According to PBEsol, Ba3Sr2SnS6 (space group #5) has a shear modulus (Hill average) of 26.36 GPa, a Young's modulus (Hill average) of 66.75 GPa, a Poisson's ratio (Hill average) of 0.266, a longitudinal speed of sound in a polycrystal of 4.380 km/s and a transverse speed of sound in a polycrystal of 2.473 km/s.
At the PET-MAD-S 1.6 (machine-learned potential) level, MgHfF6 (space group #225) shows a shear modulus (Hill average) of 39.75 GPa, a Young's modulus (Hill average) of 102.2 GPa, an elastic constant C11 of 200.9 GPa, an elastic constant C12 of 18.55 GPa, an elastic constant C44 of 21.04 GPa and a Poisson's ratio (Hill average) of 0.285.
At the PET-OMat-S (machine-learned potential) level, Mg2ZrGeN4 (space group #31) shows a shear modulus (Hill average) of 62.56 GPa, a Young's modulus (Hill average) of 162.1 GPa, a Poisson's ratio (Hill average) of 0.295, a longitudinal speed of sound in a polycrystal of 7.135 km/s, a transverse speed of sound in a polycrystal of 3.845 km/s and an elastic Debye temperature of 541.1 K.
According to PET-OMAD-S (machine-learned potential), Ti2MoSi (space group P42/mmc) has a shear modulus (Hill average) of 83.45 GPa, a Young's modulus (Hill average) of 214.2 GPa, an elastic constant C11 of 275.9 GPa, an elastic constant C12 of 110.8 GPa, an elastic constant C13 of 96.73 GPa and an elastic constant C33 of 324.2 GPa.
According to PET-OMat-S (machine-learned potential), BaSn2S3 (space group C2/c) has a shear modulus (Hill average) of 8.14 GPa, a Young's modulus (Hill average) of 21.38 GPa, a Poisson's ratio (Hill average) of 0.313, a longitudinal speed of sound in a polycrystal of 2.776 km/s, a transverse speed of sound in a polycrystal of 1.449 km/s and an elastic Debye temperature of 149.6 K.
At the PBEsol level, ZrO2 (space group P42/nmc) (at 5 GPa) shows a shear modulus (Hill average) of 91.83 GPa, a Young's modulus (Hill average) of 241.5 GPa, an elastic constant C11 of 404.1 GPa, an elastic constant C12 of 243.8 GPa and an elastic constant C13 of 83.63 GPa. As measured, ZrO2 (monoclinic, P21/c) at ambient pressure has a shear modulus of 97 GPa (polycrystal, extrapolated to zero porosity). As measured, ZrO2 (tetragonal, P42/nmc) at ambient pressure has a Young's modulus of 207 GPa (ceramic).
According to MACE-MPA-0 (machine-learned potential), BaSrLi4 (space group #71) has a shear modulus (Hill average) of 6.63 GPa, a Young's modulus (Hill average) of 16.80 GPa, a Poisson's ratio (Hill average) of 0.267, a longitudinal speed of sound in a polycrystal of 3.263 km/s, a transverse speed of sound in a polycrystal of 1.841 km/s and an elastic Debye temperature of 185.1 K.
At the MACE-MPA-0 (machine-learned potential) level, NaTaO2 (space group #194) shows a shear modulus (Hill average) of 106.8 GPa, a Young's modulus (Hill average) of 265.2 GPa, an elastic constant C11 of 356.1 GPa, an elastic constant C12 of 136.0 GPa, an elastic constant C13 of 72.50 GPa and an elastic constant C33 of 288.1 GPa.
At the PBEsol level, MgTe (magnesium telluride) (space group #225) shows a shear modulus (Hill average) of 33.16 GPa, a Young's modulus (Hill average) of 81.57 GPa, an elastic constant C11 of 100.2 GPa, an elastic constant C12 of 25.43 GPa, an elastic constant C44 of 30.59 GPa and a highest zone-centre vibration of the computed cell of 179.2 cm⁻¹.
According to PET-OMAD-S (machine-learned potential), Rb2TiBr2Cl4 (space group #139) has a shear modulus (Hill average) of 7.19 GPa, a Young's modulus (Hill average) of 18.28 GPa, a highest zone-centre vibration of the computed cell of 330.1 cm⁻¹, an energy of mixing from Rb2TiBr6 and Rb2TiCl6 in the Fm-3m structure of 1.646 meV/atom, a Poisson's ratio (Hill average) of 0.272 and a longitudinal speed of sound in a polycrystal of 2.610 km/s.
At the PET-MAD-S 1.6 (machine-learned potential) level, Ag3Cu5 (space group Cmmm) shows a shear modulus (Hill average) of 41.90 GPa, a Young's modulus (Hill average) of 112.1 GPa, a highest zone-centre vibration of the computed cell of 209.6 cm⁻¹, a Poisson's ratio (Hill average) of 0.338, a longitudinal speed of sound in a polycrystal of 4.202 km/s and a transverse speed of sound in a polycrystal of 2.079 km/s.
At the PET-OMAD-S (machine-learned potential) level, Cd4Hg2S3Te3 (space group #8) shows a shear modulus (Hill average) of 11.73 GPa, a Young's modulus (Hill average) of 32.48 GPa, a Poisson's ratio (Hill average) of 0.385, a longitudinal speed of sound in a polycrystal of 3.161 km/s, a transverse speed of sound in a polycrystal of 1.367 km/s and an elastic Debye temperature of 149.1 K.
According to rVV10, SbGaSSe2 (space group #160) has a shear modulus (Hill average) of 14.88 GPa, a Young's modulus (Hill average) of 39.18 GPa, an elastic constant C11 of 73.73 GPa, an elastic constant C12 of 27.51 GPa and an elastic constant C13 of 19.16 GPa.
According to PBEsol, Cs2K2Cd4As3P (space group #8) has a shear modulus (Hill average) of 18.15 GPa, a Young's modulus (Hill average) of 45.01 GPa, a highest zone-centre vibration of the computed cell of 274.0 cm⁻¹, an energy of mixing from CsKCd2P2 and CsKCd2As2 in the P-3m1 structure of 2.291 meV/atom, a Poisson's ratio (Hill average) of 0.240 and a longitudinal speed of sound in a polycrystal of 3.365 km/s.
At the MACE-MPA-0 (machine-learned potential) level, Hf4Mo (space group #166) shows a shear modulus (Hill average) of 48.91 GPa, a Young's modulus (Hill average) of 130.5 GPa, an elastic constant C11 of 208.8 GPa, an elastic constant C12 of 99.62 GPa, an elastic constant C13 of 91.09 GPa and an elastic constant C33 of 200.3 GPa.
According to PET-MAD-S 1.6 (machine-learned potential), TaNbTiSi6 (space group #3) has a shear modulus (Hill average) of 136.2 GPa, a Young's modulus (Hill average) of 316.4 GPa, a Poisson's ratio (Hill average) of 0.161, a longitudinal speed of sound in a polycrystal of 7.275 km/s, a transverse speed of sound in a polycrystal of 4.624 km/s and an elastic Debye temperature of 625.1 K.
At the PET-OMAD-S (machine-learned potential) level, Mo5Ge2Si3 (space group #123) shows a shear modulus (Hill average) of 43.68 GPa, a Young's modulus (Hill average) of 122.4 GPa, an elastic constant C11 of 239.4 GPa, an elastic constant C12 of 187.4 GPa, an elastic constant C13 of 193.2 GPa and an elastic constant C33 of 236.7 GPa.
At the PET-MAD-S 1.6 (machine-learned potential) level, InAlGa2AsSb3 (space group #6) shows a shear modulus (Hill average) of 27.05 GPa, a Young's modulus (Hill average) of 68.75 GPa, a highest zone-centre vibration of the computed cell of 319.8 cm⁻¹, an energy of mixing from InAl3AsSb3 and InGa3AsSb3 in the Pm structure of 2.119 meV/atom, a Poisson's ratio (Hill average) of 0.271 and a Vickers hardness (empirical estimate) of 4.084 GPa.
According to PET-OMat-S (machine-learned potential), Cd4HgS3Te2 (space group R3m) has a shear modulus (Hill average) of 14.47 GPa, a Young's modulus (Hill average) of 38.95 GPa, an elastic constant C11 of 64.66 GPa, an elastic constant C12 of 30.69 GPa, an elastic constant C13 of 28.48 GPa and an elastic constant C33 of 73.96 GPa.
According to PET-OMAD-S (machine-learned potential), Ca3SnTe4 (space group #221) has a shear modulus (Hill average) of 24.65 GPa, a Young's modulus (Hill average) of 61.95 GPa, a highest zone-centre vibration of the computed cell of 173.3 cm⁻¹, a Poisson's ratio (Hill average) of 0.257, a longitudinal speed of sound in a polycrystal of 3.885 km/s and a transverse speed of sound in a polycrystal of 2.223 km/s.
At the rVV10 level, Mo2O2BrCl7 (space group #1) shows a shear modulus (Hill average) of 10.15 GPa, a Young's modulus (Hill average) of 25.38 GPa, a highest zone-centre vibration of the computed cell of 943.4 cm⁻¹, an energy of mixing from MoOCl4 and MoOBr4 in the I4 structure of 1.260 meV/atom and a Poisson's ratio (Hill average) of 0.251.
At the MACE-MPA-0 (machine-learned potential) level, TiVN (space group #156) shows a shear modulus (Hill average) of 71.05 GPa, a Young's modulus (Hill average) of 187.9 GPa, an elastic constant C11 of 282.8 GPa, an elastic constant C12 of 91.82 GPa, an elastic constant C13 of 123.4 GPa and an elastic constant C33 of 364.5 GPa.
At the GFN1-xTB (tight binding) level, In2Al3P5 (space group I-4m2) shows a shear modulus (Hill average) of 29.88 GPa, a Young's modulus (Hill average) of 78.53 GPa, an elastic constant C11 of 115.8 GPa, an elastic constant C12 of 39.07 GPa, an elastic constant C13 of 57.85 GPa and an elastic constant C33 of 92.20 GPa.
At the PET-OMAD-S (machine-learned potential) level, SnGe8C (space group #160) shows a shear modulus (Hill average) of 31.69 GPa, a Young's modulus (Hill average) of 82.12 GPa, an elastic constant C11 of 107.4 GPa, an elastic constant C12 of 44.10 GPa, an elastic constant C13 of 40.86 GPa and an elastic constant C33 of 139.9 GPa.